Zr₂Pt₉Cu (#123) by r2SCAN -> zirconium 4d density of states at the Fermi energy per eV per zirconium atom 0.34, platinum 5d density of states at the Fermi energy per eV per platinum atom 0.72, copper 3d density of states at the Fermi energy per eV per copper atom 0.50
BaAg₂AsSe₄ (#23) by r2SCAN+rVV10 -> silver 4d density of states at the Fermi energy per eV per silver atom 0.10, barium 5d density of states at the Fermi energy per eV per barium atom 0.15, arsenic 4s density of states at the Fermi energy per eV per arsenic atom 0.63, arsenic 4p density of states at the Fermi energy per eV per arsenic atom 0.037, selenium 4p density of states at the Fermi energy per eV per selenium atom 0.71
Zr5ZnAl4 (P4/mmm) by r2SCAN -> zirconium 4d density of states at the Fermi energy per eV per zirconium atom 1.16, zinc 3d density of states at the Fermi energy per eV per zinc atom 0.023, aluminum 3p density of states at the Fermi energy per eV per aluminum atom 0.26
Y₂MgAu₃Ga₄ (#115) by r2SCAN -> yttrium 4d density of states at the Fermi energy per eV per yttrium atom 0.76, gold 5d density of states at the Fermi energy per eV per gold atom 0.10, gallium 4s density of states at the Fermi energy per eV per gallium atom 0.032, gallium 4p density of states at the Fermi energy per eV per gallium atom 0.48
EuRuGa (#129) by r2SCAN -> europium 5d density of states at the Fermi energy per eV per europium atom 0.42, europium 4f density of states at the Fermi energy per eV per europium atom 1.46, ruthenium 4d density of states at the Fermi energy per eV per ruthenium atom 0.93, gallium 4s density of states at the Fermi energy per eV per gallium atom 0.047, gallium 4p density of states at the Fermi energy per eV per gallium atom 0.37
Cu3Au2Zn4 (C2/m) by r2SCAN -> copper 3d density of states at the Fermi energy per eV per copper atom 0.088, gold 5d density of states at the Fermi energy per eV per gold atom 0.064, zinc 3d density of states at the Fermi energy per eV per zinc atom 0.006
Ca₆Au₂Sn₇ (#12) by r2SCAN -> calcium 3d density of states at the Fermi energy per eV per calcium atom 0.20, gold 5d density of states at the Fermi energy per eV per gold atom 0.087, tin 5s density of states at the Fermi energy per eV per tin atom 0.036, tin 5p density of states at the Fermi energy per eV per tin atom 0.31
HfNbCAs (#186) by r2SCAN -> hafnium 5d density of states at the Fermi energy per eV per hafnium atom 0.18, niobium 4d density of states at the Fermi energy per eV per niobium atom 0.36, carbon 2p density of states at the Fermi energy per eV per carbon atom 0.034, arsenic 4s density of states at the Fermi energy per eV per arsenic atom 0.008, arsenic 4p density of states at the Fermi energy per eV per arsenic atom 0.049
Ag₁₃Al₂ (#2) by r2SCAN -> silver 4d density of states at the Fermi energy per eV per silver atom 0.044, aluminum 3p density of states at the Fermi energy per eV per aluminum atom 0.52
PdCuAg4 (C2/m) by r2SCAN -> palladium 4d density of states at the Fermi energy per eV per palladium atom 0.25, copper 3d density of states at the Fermi energy per eV per copper atom 0.074, silver 4d density of states at the Fermi energy per eV per silver atom 0.045
HfTi₂Ni (#123) by r2SCAN -> hafnium 5d density of states at the Fermi energy per eV per hafnium atom 0.49, titanium 3d density of states at the Fermi energy per eV per titanium atom 1.10, nickel 3d density of states at the Fermi energy per eV per nickel atom 0.55
CaCu5Al7 (Imm2) by r2SCAN -> calcium 3d density of states at the Fermi energy per eV per calcium atom 0.33, copper 3d density of states at the Fermi energy per eV per copper atom 0.072, aluminum 3p density of states at the Fermi energy per eV per aluminum atom 0.23
SrCa₃Rh (#2) by r2SCAN -> strontium 4d density of states at the Fermi energy per eV per strontium atom 0.72, calcium 3d density of states at the Fermi energy per eV per calcium atom 0.41, rhodium 4d density of states at the Fermi energy per eV per rhodium atom 0.18
PtAuTe4 (C2/m) by r2SCAN+rVV10 -> platinum 5d density of states at the Fermi energy per eV per platinum atom 0.22, gold 5d density of states at the Fermi energy per eV per gold atom 0.17, tellurium 5s density of states at the Fermi energy per eV per tellurium atom 0.022, tellurium 5p density of states at the Fermi energy per eV per tellurium atom 0.38
CrRuIr₂ (#25) by r2SCAN -> chromium 3d density of states at the Fermi energy per eV per chromium atom 0.52, ruthenium 4d density of states at the Fermi energy per eV per ruthenium atom 0.58, iridium 5d density of states at the Fermi energy per eV per iridium atom 0.44
YCoPdGe₂ (#119) by r2SCAN -> yttrium 4d density of states at the Fermi energy per eV per yttrium atom 0.52, cobalt 3d density of states at the Fermi energy per eV per cobalt atom 0.56, palladium 4d density of states at the Fermi energy per eV per palladium atom 0.17, germanium 4s density of states at the Fermi energy per eV per germanium atom 0.028, germanium 4p density of states at the Fermi energy per eV per germanium atom 0.21
ZrMnP (Pnma) by r2SCAN -> zirconium 4d density of states at the Fermi energy per eV per zirconium atom 0.31, manganese 3d density of states at the Fermi energy per eV per manganese atom 0.38, phosphorus 3p density of states at the Fermi energy per eV per phosphorus atom 0.045
Ag₃Bi₃MnSe₈ (#166) by r2SCAN+rVV10 -> silver 4d density of states at the Fermi energy per eV per silver atom 0.16, bismuth 6s density of states at the Fermi energy per eV per bismuth atom 0.094, bismuth 6p density of states at the Fermi energy per eV per bismuth atom 0.049, manganese 3d density of states at the Fermi energy per eV per manganese atom 0.50, selenium 4p density of states at the Fermi energy per eV per selenium atom 0.45
Sr₂U₃S₈ (#12) by r2SCAN+rVV10 -> strontium 4d density of states at the Fermi energy per eV per strontium atom 0.017, uranium 6d density of states at the Fermi energy per eV per uranium atom 0.12, uranium 5f density of states at the Fermi energy per eV per uranium atom 1.08, sulfur 3p density of states at the Fermi energy per eV per sulfur atom 0.028
Ti₃Ni₂Ir₂ (#12) by r2SCAN -> titanium 3d density of states at the Fermi energy per eV per titanium atom 0.88, nickel 3d density of states at the Fermi energy per eV per nickel atom 0.43, iridium 5d density of states at the Fermi energy per eV per iridium atom 0.30
La2FeRu3 (R-3m) by r2SCAN -> lanthanum 5d density of states at the Fermi energy per eV per lanthanum atom 0.35, lanthanum 4f density of states at the Fermi energy per eV per lanthanum atom 0.073, iron 3d density of states at the Fermi energy per eV per iron atom 0.71, ruthenium 4d density of states at the Fermi energy per eV per ruthenium atom 1.16
TiNb₂Bi (#63) by r2SCAN -> titanium 3d density of states at the Fermi energy per eV per titanium atom 1.29, niobium 4d density of states at the Fermi energy per eV per niobium atom 0.64, bismuth 6s density of states at the Fermi energy per eV per bismuth atom 0.016, bismuth 6p density of states at the Fermi energy per eV per bismuth atom 0.17
Ruddlesden-Popper Sr₄Ru₃O₁₀ (#139) by r2SCAN -> strontium 4d density of states at the Fermi energy per eV per strontium atom 0.022, ruthenium 4d density of states at the Fermi energy per eV per ruthenium atom 0.66, oxygen 2p density of states at the Fermi energy per eV per oxygen atom 0.080
Mg₅Pt₆Au (#71) by r2SCAN -> platinum 5d density of states at the Fermi energy per eV per platinum atom 0.22, gold 5d density of states at the Fermi energy per eV per gold atom 0.11